scalar-relativistic MP2 run on single gas-phase pair of neutral V and Cs atoms, lowest state found, impact parameter b = 0, vs. Ecm (remark: not checked against measurements; less sure, as one determinant describes the pair poorly) finished: closest-approach distance at 1 eV = 2.243 Å, closest-approach distance at 10 eV = 1.723 Å, closest-approach distance at 30 eV = 1.446 Å
scalar-relativistic PBE0 run on single gas-phase pair of neutral Hf and Bi atoms, lowest state found, impact parameter b = 0, vs. Ecm (remark: not checked against measurements; lacks spin-orbit coupling, which matters here) finished: closest-approach distance at 1 eV = 2.103 Å, closest-approach distance at 3 eV = 2.017 Å, closest-approach distance at 10 eV = 1.838 Å, closest-approach distance at 30 eV = 1.595 Å, closest-approach distance at 100 eV = 1.296 Å
scalar-relativistic r2SCAN run on single gas-phase pair of neutral Si and Ba atoms, lowest state found, impact parameter b = 0, vs. Ecm (remark: not checked against measurements) finished: closest-approach distance at 1 eV = 2.020 Å, closest-approach distance at 3 eV = 1.892 Å, closest-approach distance at 10 eV = 1.675 Å, closest-approach distance at 30 eV = 1.427 Å, closest-approach distance at 100 eV = 1.117 Å, closest-approach distance at 300 eV = 0.815 Å
scalar-relativistic Hartree-Fock run on an isolated pair of neutral Fe and Co atoms, lowest electronic state found, head-on collision, by centre-of-mass energy (remark: not checked against measurements) finished: closest-approach distance at 3000 eV = 0.3651 Å
scalar-relativistic CCSD(T) run on single gas-phase pair of neutral Cu and Ba atoms, lowest state found, impact parameter b = 0, vs. Ecm (remark: not checked against measurements) finished: closest-approach distance at 1 eV = 2.058 Å, closest-approach distance at 300 eV = 0.876 Å, closest-approach distance at 1000 eV = 0.644 Å, closest-approach distance at 3000 eV = 0.4594 Å
scalar-relativistic CCSD(T) run on single gas-phase pair of neutral B and Cd atoms, lowest state found, impact parameter b = 0, vs. Ecm (remark: not checked against measurements) finished: closest-approach distance at 1000 eV = 0.3918 Å, closest-approach distance at 3000 eV = 0.2492 Å
scalar-relativistic CCSD(T) run on single gas-phase pair of neutral Te and Ba atoms, lowest state found, impact parameter b = 0, vs. Ecm (remark: not checked against measurements) finished: closest-approach distance at 1 eV = 2.274 Å, closest-approach distance at 3 eV = 2.178 Å, closest-approach distance at 10 eV = 1.973 Å, closest-approach distance at 30 eV = 1.688 Å, closest-approach distance at 100 eV = 1.338 Å, closest-approach distance at 300 eV = 1.033 Å
scalar-relativistic Hartree-Fock run on single gas-phase pair of neutral Tc and Pd atoms, lowest state found, impact parameter b = 0, vs. Ecm (remark: not checked against measurements) finished: closest-approach distance at 1000 eV = 0.692 Å, closest-approach distance at 3000 eV = 0.4914 Å